[r2SCAN+rVV10] Al2SbAs (I-42d), interstitial H (H_i): binding energy of a single interstitial H atom = -1.51 eV, effective volume of one added hydrogen atom = 1.2 Å³, change in total magnetic moment of the cell on adding one H atom = 0.00 μ_B
[r²SCAN] CaInGe2Te4 (R-3m), interstitial H (H_i): binding energy of a single interstitial H atom = -0.55 eV, effective volume of one added hydrogen atom = 23.3 Å³, change in total magnetic moment of the cell on adding one H atom = 0.00 μ_B
[r²SCAN] LuGa3 (P63/mmc), interstitial H (H_i): binding energy of a single interstitial H atom = -0.68 eV, effective volume of one added hydrogen atom = 2.7 Å³, change in total magnetic moment of the cell on adding one H atom = 0.00 μ_B
[r²SCAN] MgGa3Te4 (P-3m1), interstitial H (H_i): binding energy of a single interstitial H atom = -1.23 eV, effective volume of one added hydrogen atom = 17.3 Å³, change in total magnetic moment of the cell on adding one H atom = 0.00 μ_B